crystal, system, method, remark, smallest eigenvalue of the static dielectric tensor, middle eigenvalue of ε_static, static relative permittivity ε_r (maximum principal value)
perovskite (SrTiO3)_4 cell with 1 H inserted interstitially and Y occupying 1 of the Ti positions, "0 K clamped monodomain response, lowest-energy atomic arrangement found, zero-stress geometry in P1, axes a_pc ≤ b_pc ≤ c_pc", DFT-LDA, "the same calculation in r2SCAN+rVV10 missed its lab check; the cell is polar, so this may be a frozen ferroelectric's response; omits the quantum motion that keeps real SrTiO3 non-polar", 23.3, 72.7, 98.1
a (101) superlattice of rutile TiO2 and HfO2, "1 and 1 cation planes in turn, stress-free, space group Pc, the ideal rutile cell's axes, single domain at 0 K and fixed strain", DFT (PBEsol), "the same calculation in r2SCAN+rVV10 missed its lab check; the cell is polar, so this may be a frozen ferroelectric's response; undoped rutile TiO2 comes out much too soft", 34.4, 43.3, 52.3
"Y-substituted rutile TiO2 (8-f.u. supercell, 2 Y_Ti, 1 oxygen vacancy)", "epitaxial (001) film at -2% biaxial strain, lowest in energy of the configurations tested, Imm2, referred to ideal rutile axes, a ≤ b, mechanically clamped monodomain at 0 K", DFT (PBEsol), the same calculation in r2SCAN+rVV10 missed its lab check; undoped rutile TiO2 comes out much too soft, 14.3, 54.3, 57.7
Mg-doped anatase TiO2 (1 Mg substituting for Ti and 1 interstitial Mg per 8 formula units), "lowest in energy of the arrangements tried, relaxed to σ_ij = 0, P1 space group, ideal anatase frame with a ≤ b, one domain, fixed-strain response at 0 K", DFT (PBEsol), "the same calculation in r2SCAN+rVV10 missed its lab check; the cell is polar, so this may be a frozen ferroelectric's response", 21.9, 39.3, 63.1
rutile modification of TiO2, "(110) film strained 50% of the way to the lattice of RhO2, space group Cmm2, the ideal rutile cell's axes a ≤ b, single domain at 0 K and fixed strain", DFT (PBEsol), "the same calculation in r2SCAN+rVV10 missed its lab check; functionals disagree on how polar it is; the cell is polar, so this may be a frozen ferroelectric's response; undoped rutile TiO2 comes out much too soft", 150, 224, 295
anatase TiO2 with 2 La for Ti and 2 Cl for O in 8 formula units, "lowest arrangement found, stress-free, space group P-1, the ideal anatase cell's axes a ≤ b, single domain at 0 K and fixed strain", r2SCAN+rVV10 with PBEsol's Born charges and ε∞, this method missed its lab check; the anatase cell is probably only metastable; the anatase cell is partly reconstructed, 12.6, 16.8, 28.5
"TiO2/ZrO2 superlattice (rutile phase, (110) stacking)", "2/2 periodicity in cation planes, lattice fixed at its zero-stress parameters, space group P-1, directions as in ideal rutile with a ≤ b, single domain at T = 0 K", DFT-LDA, the same calculation in r2SCAN+rVV10 missed its lab check; undoped rutile TiO2 comes out much too soft, 26.8, 51.6, 82.0
perovskite-phase SrTiO3 with La occupying 1 of the Sr sites and Sc occupying 1 of the Ti sites in 8 formula units, "one quasi-random cell, stress-free, space group R3, pseudocubic axes a ≤ b ≤ c, single domain at 0 K and fixed strain", r2SCAN+rVV10 with PBEsol's Born charges and ε∞, "this method missed its lab check; a very soft mode makes the permittivity uncertain along one axis; the cell is polar, so this may be a frozen ferroelectric's response; omits the quantum motion that keeps real SrTiO3 non-polar", 107, 140, 140
rock-salt-structured MgO with Mg-site Be substitution (1 in 16 f.u.), "(001) film clamped to the lattice of TiN, space group Cm, pseudocubic axes a ≤ b, single domain at 0 K and fixed strain", DFT-LDA, "the same calculation in r2SCAN+rVV10 missed its lab check; r2SCAN+rVV10 misses the rise in permittivity seen in real (Be,Mg)O films", 9.40, 10.2, 10.7
"Sc-substituted rutile TiO2 (8-f.u. supercell, 2 Sc_Ti, 1 oxygen vacancy)", "most stable configuration found, pseudomorphic (110) film on MoO2, Cm symmetry, parent rutile axes a ≤ b, monodomain, 0 K, fixed strain", DFT-LDA, the same calculation in r2SCAN+rVV10 missed its lab check; for one orientation of the dopants; undoped rutile TiO2 comes out much too soft, 10.7, 24.6, 51.4
rutile modification of TiO2, "(101) film at +0.5% biaxial strain, space group P21/c, the ideal rutile cell's axes, single domain at 0 K and fixed strain", DFT-LDA, the same calculation in r2SCAN+rVV10 missed its lab check; undoped rutile TiO2 comes out much too soft, 222, 239, 437
layered perovskite Sr3Ti2O7 (Ruddlesden-Popper) with 2 K in place of Sr and 2 Ta in place of Ti for every 2 formula units, "lowest arrangement found, stress-free, space group C2, the ideal Ruddlesden-Popper cell's axes a ≤ b, single domain at 0 K and fixed strain", DFT (PBEsol), "the same calculation in r2SCAN+rVV10 missed its lab check; a very soft mode makes the permittivity uncertain along one axis; the cell is polar, so this may be a frozen ferroelectric's response", 15.4, 144, 171